rev-vdW-DF2 predicts that Rh(hfac)(CO)2 adsorbed on Rh(111) precovered with 7.6 H per nm² (1.57 nm² cell, hfac: hexafluoroacetylacetonate) (remark: this method missed its lab check on clean surfaces) has an adsorption energy, with more negative values meaning stronger binding of -3.07 eV and an adsorption energy difference from the bare surface (positive if weaker) of 0.31 eV. rev-vdW-DF2 predicts that N* on clean TiC(100) (0.82/nm² coverage) (remark: the same calculation in r2SCAN+rVV10 missed its lab check; a bond of the surface opens) has an Ead (negative values indicate attraction to the surface) of -5.42 eV and an adsorption energy referenced to half a gas-phase N2 molecule of -0.26 eV. RPBE-D3//r²SCAN+rVV10 predicts that W(NtBu)2(NMe2)2 adsorbed on bare Cu2O(111) (molecular adsorption, coverage 0.81 nm⁻²) (remark: not checked against measurements) has an Ead (negative values indicate attraction to the surface) of -3.60 eV. r²SCAN+rVV10 predicts that TiCp(NMe2)3 adsorbed on bare C54-TiSi2(001) (coverage 0.64 per nm², intact) (remark: not checked against measurements; partly dissociated, with a bond stretched by over 18%; the thin slab distorts; the surface is metastable, as it has a lower form; at best metastable, as a reacted form is lower in r2SCAN+rVV10; a bond of the surface opens) has an Ead (negative values indicate attraction to the surface) of -1.77 eV. RPBE-D3//r²SCAN+rVV10 gives PH3 adsorbed on Ge(110), with one H on each top Ge atom (coverage 0.74 per nm², intact) (remark: not checked against measurements) an Ead (negative values indicate attraction to the surface) of -0.16 eV. r²SCAN+rVV10//rev-vdW-DF2 gives RuH2(PF3)4 adsorbed on Al-terminated RuAl(100) precovered with 13.6 H per nm² (1.61 nm² cell) (remark: the same calculation in rev-vdW-DF2 missed its lab check on clean surfaces; an adsorbed state may be short-lived; it may split as it lands) an adsorption energy, with more negative values meaning stronger binding of -1.54 eV. r²SCAN+rVV10 gives OH on the (0001) face of β-Si3N4 carrying 6.0 Si–H and 6.0 NH per square nanometre (molecular adsorption, coverage 0.67 nm⁻²) (remark: not checked against measurements; at best metastable, as a reacted form is lower in r2SCAN+rVV10; a bond of the surface opens) an Ead (negative values indicate attraction to the surface) of -1.29 eV. r²SCAN+rVV10 predicts that dicobalt hexacarbonyl tert-butylacetylene adsorbed on bare In0.5Ga0.5As(110) (molecular adsorption, coverage 0.51 nm⁻²) (remark: this method missed its lab check; the alloy is an ordered stand-in) has an Ead (negative values indicate attraction to the surface) of -0.85 eV. ωB97M-V//r²SCAN+rVV10 predicts that O2 on a free-standing MoSe2 monolayer (molecular adsorption, coverage 0.66 nm⁻²) (remark: not checked against measurements; at best metastable, as a reacted form is lower in r2SCAN+rVV10) has an Ead (negative values indicate attraction to the surface) of -0.11 eV. r²SCAN+rVV10//rev-vdW-DF2 gives CH3 adsorbed on Mo(110) with a precoverage of 12.5 CO nm⁻² (supercell area of 1.12 nm²) (remark: the same calculation in rev-vdW-DF2 missed its lab check on clean surfaces) an adsorption energy, with more negative values meaning stronger binding of -1.71 eV and an adsorption energy difference from the bare surface (positive if weaker) of 0.94 eV. r²SCAN+rVV10//rev-vdW-DF2 predicts that (CH3)2NNH2 on the cymene-covered Ru(0001) surface (0.6 cymene nm⁻²) (1.59 nm² cell, cymene: p-cymene) (remark: the same calculation in rev-vdW-DF2 missed its lab check on clean surfaces) has an adsorption energy, with more negative values meaning stronger binding of -1.75 eV. optB88-vdW//rev-vdW-DF2 gives MoOCl4 adsorbed on the N(CH3)2-precovered Si-terminated Mo3Si(110) surface (3.0 N(CH3)2/nm²) (supercell area of 1.35 nm²) (remark: the same calculation in rev-vdW-DF2 missed its lab check on clean surfaces) an adsorption energy, with more negative values meaning stronger binding of -3.28 eV and an adsorption energy difference from the bare surface (positive if weaker) of 0.21 eV. rev-vdW-DF2 predicts that atomic chlorine on the Si-terminated (011) surface of IrSi (lattice axes b < a < c), precovered with 7.6 Cl atoms per nm² (supercell area of 1.57 nm²) (remark: this method missed its lab check on clean surfaces; the layer rearranges into a higher form than its reference, and a lower one may exist) has an adsorption energy, with more negative values meaning stronger binding of -2.52 eV and an adsorption energy difference from the bare surface (positive if weaker) of 1.13 eV. HSE06-D3//r²SCAN+rVV10 gives pyridine adsorbed on hydroxylated monoclinic ZrO2(-111), with 2.3 terminal OH, 2.3 bridging OH and 2.3 H2O per nm² (molecular adsorption, coverage 0.75 nm⁻²) (remark: not checked against measurements) an Ead (negative values indicate attraction to the surface) of -1.40 eV. RPBE//rev-vdW-DF2 gives SiH4 on tetragonal WSi2(112), Si-terminated, precovered with CO (9.6 nm⁻²) (supercell area of 1.24 nm²) (remark: the same calculation in rev-vdW-DF2 missed its lab check on clean surfaces; the surface itself rearranges; the layer rearranges into a lower form than its reference; the layer has a lower arrangement that the search missed; the search may have missed a lower arrangement of the layer; may include a further rebuilding of the surface; the layer is metastable) an adsorption energy, with more negative values meaning stronger binding of 0.50 eV and an adsorption energy difference from the bare surface (positive if weaker) of 0.40 eV. r²SCAN+rVV10//rev-vdW-DF2 predicts that Si2H6 on δ-Ni2Si(100) in the b < a < c setting, Ni-terminated, precovered with CO (5.7 nm⁻²) (supercell area of 1.05 nm²) (remark: the same calculation in rev-vdW-DF2 missed its lab check on clean surfaces; an adsorbate has partly split; it may split as it lands) has an adsorption energy, with more negative values meaning stronger binding of -1.76 eV and an adsorption energy difference from the bare surface (positive if weaker) of 1.69 eV. r²SCAN+rVV10//rev-vdW-DF2 predicts that AlCl3 adsorbed on Al-terminated θ-CuAl2(001) precovered with 2.2 dimethylaminopropoxide groups per square nanometre (1.83 nm² cell, dmap: 1-dimethylamino-2-propoxide) (remark: the same calculation in rev-vdW-DF2 missed its lab check on clean surfaces; the surface itself rearranges; the layer rearranges into a higher form than its reference, and a lower one may exist) has an adsorption energy, with more negative values meaning stronger binding of -2.21 eV. r²SCAN+rVV10//rev-vdW-DF2 gives TaCl5 on Al-terminated Al3Ta(110) with 17.2 H atoms per nm² preadsorbed (supercell area of 1.4 nm²) (remark: the same calculation in rev-vdW-DF2 missed its lab check on clean surfaces; the surface itself rearranges; it may split as it lands; the search may have missed a lower arrangement of the layer; may include a further rebuilding of the surface) an adsorption energy, with more negative values meaning stronger binding of -1.81 eV. RPBE//rev-vdW-DF2 predicts that I_ad on Pt(111) (remark: the same calculation in rev-vdW-DF2 missed its lab check) has an adsorption energy, with more negative values meaning stronger binding of -2.19 eV and an energy of formation from HI(g) and H2(g) of -1.15 eV. rev-vdW-DF2 gives adsorbed CO on NiAl(110) (mixed Al/Ni termination, Al precoverage 12.8 nm⁻²) (supercell area of 0.94 nm²) (remark: this method missed its lab check on clean surfaces; the surface itself rearranges) an adsorption energy, with more negative values meaning stronger binding of -0.77 eV and an adsorption energy difference from the bare surface (positive if weaker) of 0.52 eV. rev-vdW-DF2//r²SCAN+rVV10 predicts that ClF3 adsorbed on bare hexagonal La2O3(0001) (coverage 0.83 per nm², intact) (remark: not checked against measurements; at best metastable, as a reacted form is lower in r2SCAN+rVV10) has an Ead (negative values indicate attraction to the surface) of -1.89 eV. RPBE-D3//r²SCAN+rVV10 predicts that RuCp2 adsorbed on hydroxylated α-Al2O3(0001), with 5.1 terminal OH and 5.1 bridging OH per nm² (molecular adsorption, coverage 0.73 nm⁻²) (remark: not checked against measurements; a bond of the surface opens) has an Ead (negative values indicate attraction to the surface) of -0.94 eV. r²SCAN+rVV10//rev-vdW-DF2 predicts that atomic Cl adsorbed on Ni/Si-terminated NiSi(111) precovered with 0.6 iPr-dad per nm² (1.54 nm² cell, iPr-dad: 1,4-diisopropyl-1,4-diazabutadiene) (remark: the same calculation in rev-vdW-DF2 missed its lab check on clean surfaces) has an adsorption energy, with more negative values meaning stronger binding of -4.05 eV. r²SCAN+rVV10//rev-vdW-DF2 predicts that Ir(acac)(CO)2 adsorbed on Ir(211) precovered with 1.6 acac per nm² (1.82 nm² cell, acac: acetylacetonate) (remark: the same calculation in rev-vdW-DF2 missed its lab check on clean surfaces; the layer rearranges into a higher form than its reference, and a lower one may exist; the layer has a lower arrangement that the search missed; the search may have missed a lower arrangement of the layer) has an adsorption energy, with more negative values meaning stronger binding of -4.08 eV and an adsorption energy difference from the bare surface (positive if weaker) of 1.02 eV. optB88-vdW//rev-vdW-DF2 predicts that PtF6* on Si-terminated PtSi(011) (b < a < c) at a preadsorbed I coverage of 5.7 nm⁻² (supercell area of 1.58 nm²) (remark: the same calculation in rev-vdW-DF2 missed its lab check on clean surfaces; the surface itself rearranges; includes a transfer of charge that depends on the cell, and is probably overstated; an adsorbed state may be short-lived; only a state on top of the layer, and a chemisorbed one may have been missed) has an adsorption energy, with more negative values meaning stronger binding of -2.88 eV. rev-vdW-DF2//r²SCAN+rVV10 gives SiMe2(NMe2)2 adsorbed on bare monoclinic HfO2(001) (coverage 0.95 per nm², intact) (remark: not checked against measurements; the surface is metastable, as it has a lower form; a bond of the surface opens) an Ead (negative values indicate attraction to the surface) of -1.63 eV. rev-vdW-DF2//r²SCAN+rVV10 gives dicobalt hexacarbonyl tert-butylacetylene adsorbed on bare rutile TiO2(110) (coverage 0.65 per nm², intact) (remark: not checked against measurements; depends on the slab's thickness) an Ead (negative values indicate attraction to the surface) of -1.00 eV. r²SCAN+rVV10//rev-vdW-DF2 gives Si3H8 adsorbed on Ru/Si-terminated CsCl-type RuSi(110) precovered with 6.2 CO per nm² (supercell area of 0.97 nm²) (remark: the same calculation in rev-vdW-DF2 missed its lab check on clean surfaces; it may split as it lands) an adsorption energy, with more negative values meaning stronger binding of -1.40 eV. HSE06-D3//r²SCAN+rVV10 predicts that pyridine adsorbed on α-quartz SiO2(0001) with 9.7 F per nm² (molecular adsorption, coverage 0.70 nm⁻²) (remark: not checked against measurements) has an Ead (negative values indicate attraction to the surface) of -0.69 eV. rev-vdW-DF2 gives Zr(N(CH3)2)4 on a clean Ti(0001) slab (molecular adsorption, coverage 0.84 nm⁻²) (remark: the same calculation in r2SCAN+rVV10 missed its lab check; the program warned about an electronic state; may include a change of the slab's magnetic state; at best metastable, as a reacted form is lower in r2SCAN+rVV10) an Ead (negative values indicate attraction to the surface) of -3.61 eV. optB88-vdW//rev-vdW-DF2 predicts that Mo(PF3)6 adsorbed on Si-terminated tetragonal MoSi2(112) precovered with 2.4 H per nm² (1.65 nm² cell) (remark: the same calculation in rev-vdW-DF2 missed its lab check on clean surfaces) has an adsorption energy, with more negative values meaning stronger binding of -0.78 eV and an adsorption energy difference from the bare surface (positive if weaker) of -0.05 eV. RPBE predicts that OH adsorbed on TiN(111) terminated by a complete F layer on the sites of the next N layer (molecular adsorption, coverage 1.08 nm⁻²) (remark: not checked against measurements; an idealized termination; at best metastable, as a reacted form is lower in r2SCAN+rVV10; a bond of the surface opens) has an Ead (negative values indicate attraction to the surface) of -2.55 eV.